First-principles data

rhombohedral BaHfSb2 (space group R-3m, no. 166) | HSE06 hybrid DFT (remark: doubtful: it includes the strain energy of another functional's geometry) | formation energy per atom -0.89 eV/atom
rhombohedral BaSrBiBr (space group R-3m, no. 166) | DFT (PBEsol) | formation energy per atom -1.48 eV/atom